Simulation summary

Crystal, Symmetry, Case, Method, Remark, Result
ordered Mg0.2Zn0.8O, R3m, (0001)-plane biaxial strain: +1%, DFT-r2SCAN, -, directional harmonic mean hole mass ⟨1/mh*⟩⁻¹ 0.699 m_e
PbSe2O5, P2_1/c, -1.5% strain applied along the [010] axis, DFT-PBEsol, -, directional harmonic mean hole mass ⟨1/mh*⟩⁻¹ 1.470 m_e; total energy per atom referenced to zero strain 1.014 meV/atom; applied uniaxial stress (σ > 0 for tension) -1.165 GPa
Li2PdH4, I4/mmm, -, DFT-PBEsol, -, directional harmonic mean hole mass ⟨1/mh*⟩⁻¹ 1.102 m_e
In6P5As, C222, -1.2% biaxial strain in the (001) plane, r2SCAN+D3(BJ), -, directional harmonic mean hole mass ⟨1/mh*⟩⁻¹ 0.150 m_e
ordered Ge0.125Si0.875, R3m, +3% strain applied along the [0001] axis, DFT-PBEsol, -, directional harmonic mean hole mass ⟨1/mh*⟩⁻¹ 0.198 m_e; total energy per atom referenced to zero strain 9.596 meV/atom; applied uniaxial stress (σ > 0 for tension) 5.034 GPa
KAlSiO4, P31c, (0001)-plane biaxial strain: -2%, GLLB-SC, doubtful, directional harmonic mean hole mass ⟨1/mh*⟩⁻¹ 2.291 m_e
In7AlP7As, Pm, (001)-plane biaxial strain: +0.5%, DFT-r2SCAN, -, directional harmonic mean hole mass ⟨1/mh*⟩⁻¹ 0.195 m_e; total energy per atom referenced to zero strain 0.561 meV/atom; mean biaxial stress (tension positive) 0.732 GPa
MgCdZn2S4, Pm, -, DFT-PBEsol, -, directional harmonic mean hole mass ⟨1/mh*⟩⁻¹ 0.427 m_e; arithmetic mean of the Voigt and Reuss shear moduli 23.81 GPa; VRH-averaged elastic modulus E 63.88 GPa; Hill-averaged Poisson ratio 0.342; polycrystalline longitudinal sound velocity 5.074 km/s